Q: What does TPSS give for Pb3Sn3Ge6Si8 in Pm (remark: doubtful: it includes the strain energy of another functional's geometry)?
A: The energy of mixing from Sn3Ge3Si4 and Pb3Ge3Si4 in the Cm structure is 2.253 meV/atom.

Task: estimate the DFT-PBEsol result for Pb5SnGe6Si8 in Pm (remark: doubtful: it includes the strain energy of another functional's geometry).
Answer: energy of mixing from Sn3Ge3Si4 and Pb3Ge3Si4 in the Cm structure 0.306 meV/atom